corundum-type indium sulfide (10-10), 7.6 Å film / hybrid DFT (HSE06) / E_vac − E_CBM: 4.54 eV
D019 WIr3 / DFT (LDA) / DOS near EF (about ±0.4 eV): 0.559 states/eV per atom
Bi2 Sb2 Se3 Te3 (space group Cm) / PBE0 / calculated Eg: 1.04 eV
Re2 S1 Se1 Te2, arsenic atom occupying a sulfur lattice site (As_S) in a sheet, 1 in 6 / DFT-PBEsol (remark: doubtful: the cell isn't fully relaxed) / substitutional energy: 1.40 eV